Simulation summary

SnPd2SeS2 (C2/m)
functional: DFT-r2SCAN
density of states within about 0.4 eV of the Fermi level: 0.234 states/eV per atom

MgPdAu6 (I4/mmm), -2.4% biaxial strain in the (001) plane
functional: EAM (force field)
energy relative to the unstrained cell: 5.728 meV/atom
mean in-plane stress, positive in tension: -2.447 GPa

TaNb3Pt4Si4 (Pm)
functional: DFT-r2SCAN
lattice constant a: 6.458 Å
lattice constant b: 3.816 Å
lattice constant c: 7.387 Å
density: 12.34 g/cm³
mean distance to the nearest neighbour: 2.482 Å
β of the conventional cell: 90.03 °

Mg2SiGeP2As2 (P1), ordering with P1 symmetry, 50% of pairs unlike
functional: DFT-PBEsol
energy relative to the C2 order with 67% unlike pairs: 2.893 meV/atom

CaRuPb2O6 (R3), ordering with R3 symmetry, 43% of pairs unlike
functional: PBEsol+DMFT
largest lasting moment of a d shell in the paramagnet: 1.636 μB
largest instantaneous moment of a d shell: 2.217 μB

Pb2HfZrO6 (P4/mmm)
functional: DFT-r2SCAN
formation energy: -2.8 eV/atom

Pd8In (I4/mmm)
functional: DFT-r2SCAN
density of states within about 0.2 eV of the Fermi level: 1.099 states/eV per atom

CaSbO3 (R-3), strained +4.5% in shear between [11-20] and [0001]
functional: DFT-HSE06
calculated smallest direct gap: 3.000 eV
median energy of the optical transitions: 7.949 eV
energy relative to the unstrained cell: 5.124 meV/atom
shear stress: 2.632 GPa

Nb2TaV2Al (C2/m)
functional: SOGGA
density of states within about 0.2 eV of the Fermi level: 0.939 states/eV per atom

Sr2Cu3O5 (Cmmm)
functional: r2SCAN+SOC
volume: 13 Å³/atom

Nb6FeSb2 (P-62m)
functional: DFT (LDA)
density of states within about 0.2 eV of the Fermi level: 0.756 states/eV per atom

MgGa2Te4 (I422)
functional: DFT-r2SCAN
onset of strong absorption (10 per μm): 1.750 eV
reflectance at 589 nm: 39.97 %
refractive index at 589 nm: 4.142
extinction coefficient at 589 nm: 1.077
refractive index at 193 nm: 1.369
extinction coefficient at 193 nm: 2.317

Fe2Co3 (P3m1), ε_[0001] = -2%, uniaxial
functional: DFT-PBEsol
lattice constant a: 2.474 Å
lattice constant c: 20.07 Å
density: 9.007 g/cm³
mean distance to the nearest neighbour: 2.438 Å
shortest distance from Fe to its first shell of neighbours: 2.458 Å
longest distance from Fe to its first shell of neighbours: 2.543 Å

Pb5MgSe3Te3 (P3m1)
functional: DFT-r2SCAN
volume: 31 Å³/atom

Ge3Si3C4 (Imm2)
functional: r2SCAN+D3(BJ)
density of states within about 0.2 eV of the Fermi level: 0.115 states/eV per atom

YSc2GaN4 (P1), P1 order with 54% unlike pairs
functional: DFT-HSE06
energy relative to the Cm order with 54% unlike pairs: 17.51 meV/atom

carbon dioxide (P4_2/mnm), P41212 starting geometry
functional: B1WC
calculated band gap: 8.3 eV

Mn3Ni (I4/mmm)
functional: DFT (LDA)
magnetic moment: 0.2 μB/atom

TiMoNi2Al4 (Pmm2)
functional: r2SCAN-L
formation energy: -0.4 eV/atom

LaScAl4 (Pmma)
functional: SevenNet-l3i5 (machine-learned potential)
volume: 21 Å³/atom

La8Y2Sb2SeS3 (C2/m)
functional: r2SCAN+SOC
density of states within about 0.4 eV of the Fermi level: 0.952 states/eV per atom

RhIrNi2Al4 (Pmm2)
functional: DFT-PBEsol
volume: 13 Å³/atom

Ti6ScInN2 (P4/mmm)
functional: DFT-r2SCAN
remark: doubtful: the average over energy may be far from the value at the Fermi level itself, and can even change the other way
density of states within about 0.2 eV of the Fermi level: 0.765 states/eV per atom

RbTe (Pbam), ε_[100] = +2.4%, uniaxial
functional: DFT (LDA)
hole mass (harmonic mean over directions): 0.555 m_e
energy relative to the unstrained cell: 1.370 meV/atom
uniaxial stress, positive in tension: 0.504 GPa